Calculated properties

We ran DFT-PBEsol on AlCo6Fe5 (Immm, no. 71) and found that its mean spin polarization of the phonon-limited electrical conductivity is 93 %, its maximum spin polarization of the phonon-limited current over all directions is 95 %, its absolute value of the average spin polarisation of the phonon-limited current is 93 % and its phonon-limited electrical resistivity at 300 K in the lowest-resistivity direction is 3.27 uOhm cm.
When Pt2NiFe (P4/mmm, no. 123) is calculated with DFT-PBEsol, the mean spin polarization of the phonon-limited electrical conductivity is 84 %, the maximum spin polarization of the phonon-limited current over all directions is 85 %, the absolute value of the average spin polarisation of the phonon-limited current is 84 % and the phonon-limited electrical resistivity at 300 K in the lowest-resistivity direction is 4.07 uOhm cm.
When Ni4Mn (I4/m, no. 87) is calculated with DFT-PBEsol, the mean spin polarization of the phonon-limited electrical conductivity is 89 %, the maximum spin polarization of the phonon-limited current over all directions is 91 %, the absolute value of the average spin polarisation of the phonon-limited current is 89 % and the phonon-limited electrical resistivity at 300 K in the lowest-resistivity direction is 6.62 uOhm cm.
We ran DFT-PBEsol on B2 NiMn (Pm-3m, no. 221) and found that its mean spin polarization of the phonon-limited electrical conductivity is 83 %, its maximum spin polarization of the phonon-limited current over all directions is 83 %, its absolute value of the average spin polarisation of the phonon-limited current is 83 % and its phonon-limited electrical resistivity at 300 K in the lowest-resistivity direction is 3.24 uOhm cm.
We ran DFT-PBEsol on kagome FeSn (P6/mmm) and found that its mean spin polarization of the phonon-limited electrical conductivity is 24 %, its maximum spin polarization of the phonon-limited current over all directions is 33 %, its absolute value of the average spin polarisation of the phonon-limited current is 24 % and its phonon-limited electrical resistivity at 300 K in the lowest-resistivity direction is 14.89 uOhm cm.
When AgPt4Fe3 (P4/mmm, no. 123) is calculated with DFT-PBEsol, the mean spin polarization of the phonon-limited electrical conductivity is 76 %, the maximum spin polarization of the phonon-limited current over all directions is 81 %, the absolute value of the average spin polarisation of the phonon-limited current is 76 % and the phonon-limited electrical resistivity at 300 K in the lowest-resistivity direction is 4.34 uOhm cm.
When Pt5Ni24 (I-43m, no. 217) is calculated with DFT-PBEsol, the mean spin polarization of the phonon-limited electrical conductivity is 96 %, the maximum spin polarization of the phonon-limited current over all directions is 96 %, the absolute value of the average spin polarisation of the phonon-limited current is 96 % and the phonon-limited electrical resistivity at 300 K in the lowest-resistivity direction is 12.71 uOhm cm.
When CoFe7 (Im-3m, no. 229) is calculated with DFT-PBEsol, the mean spin polarization of the phonon-limited electrical conductivity is 27 %, the maximum spin polarization of the phonon-limited current over all directions is 27 %, the absolute value of the average spin polarisation of the phonon-limited current is 27 % and the phonon-limited electrical resistivity at 300 K in the lowest-resistivity direction is 7.49 uOhm cm.
We ran DFT-PBEsol on hexagonal close-packed nickel and found that its mean spin polarization of the phonon-limited electrical conductivity is 85 %, its maximum spin polarization of the phonon-limited current over all directions is 87 %, its absolute value of the average spin polarisation of the phonon-limited current is 85 % and its phonon-limited electrical resistivity at 300 K in the lowest-resistivity direction is 2.21 uOhm cm.
We ran DFT-PBEsol on MnCoP (Pnma) and found that its mean spin polarization of the phonon-limited electrical conductivity is 24 %, its maximum spin polarization of the phonon-limited current over all directions is 31 %, its absolute value of the average spin polarisation of the phonon-limited current is 24 % and its phonon-limited electrical resistivity at 300 K in the lowest-resistivity direction is 43.05 uOhm cm.
When Ir8Fe3 (C2/m, no. 12) is calculated with DFT-PBEsol, the mean spin polarization of the phonon-limited electrical conductivity is 7 %, the maximum spin polarization of the phonon-limited current over all directions is 19 %, the absolute value of the average spin polarisation of the phonon-limited current is 7 % and the phonon-limited electrical resistivity at 300 K in the lowest-resistivity direction is 32.56 uOhm cm.